Simulation summary

Task: estimate the DFT-HSE06 result for ZnCaF4 [I4_1/a].
Answer: theoretical bandgap energy 7.8 eV

Task: estimate the an optimally tuned hybrid (PBE-based, with a spin-orbit correction) result for BeGeN2 [Pmc2_1].
Answer: offset of the lowest direct gap above the band gap, calculated with the optimally tuned hybrid 0.00 eV

Q: What does the study of doping limits (r2SCAN, against HSE06's band edges) give for Ga2BiP [I-42d]?
A: The E_CBM − E_pin for n-type doping is -0.29 eV, the lowest Fermi level attainable by p-type doping, referenced to the VBM is -0.75 eV and the larger of the doping-limit offsets EC − E_lim(n) and E_lim(p) − EV is -0.29 eV.

Q: What does the study of a defect (r2SCAN+rVV10, against HSE06's band edges) give for interstitial Cl in CdGa4Sb4S [R3m]?
A: The mid-gap defect formation energy in the most favourable chemical-potential limit is 1.78 eV and the interstitial E_f at EF = Eg/2 (elemental chemical potential) is -0.16 eV.

Q: What does DFT-r2SCAN give for Fe3Ni13 [P-6m2]?
A: The net magnetization is 1.1 μB/atom.

Q: What does r2SCAN+rVV10 give for a neutral tellurium-site vacancy (V_Te) in Bi2Ca2Te5 [P-3m1]?
A: The net magnetic moment of the vacancy supercell relative to the pristine supercell is 0.00 Bohr magnetons.

Task: estimate the DFT-r2SCAN result for the (112) surface of Y2Ir2Ga [Immm].
Answer: electron work function 3.5 eV

Q: What does DFT-r2SCAN give for NiAg2F4 [P2_1/c]?
A: The calculated density is 6.45 g/cm3, the E_compound − E_competing phases is 8 meV per atom and the cohesive energy is 3.60 eV per atom.

When BaSnO3 (Pm-3m) is measured, the electronic permittivity is 3.3 (cubic perovskite, single crystal).
Q: What does DFT-r2SCAN give for cubic barium stannate [Pm-3m]?
A: The electronic part of the relative permittivity at the r²SCAN level is 4.35.

Task: estimate the r2SCAN+U result for RbGdW2O8 [C2/c] (remark: the magnetic order is undecided).
Answer: net magnetization 0.0 μB/atom

Q: What does DFT-HSE06 give for BaP2 [P2_1/c]?
A: The theoretical bandgap energy is 1.1 eV.

Q: What does r2SCAN+rVV10 give for CuY2Si [Amm2] (remark: the magnetic order is undecided)?
A: The maximum local magnetic moment is 0.07 Bohr magnetons, the saturation magnetization is 0.05 T, the magnitude of the spin polarisation P at the Fermi energy is 39 % and the lowest energy among non-FM spin configurations, referenced to FM is 1 meV per magnetic atom.